DFT results

* vacuum-separated ZrO2 (001) slab containing 6 cation layers and constructed from the monoclinic structure (space group P21/c), 2×1 cell, bare, doped with 1 Ge for Zr per 54 Å² cell, dopants in the second cation layer: PBEsol on r²SCAN+rVV10 geometries (remark: the same calculation in r2SCAN+rVV10 missed its lab check; the doped film is only metastable with the dopants in the middle) E_seg(Ge) vs. slab center, negative means segregation is favored -0.236 eV per Ge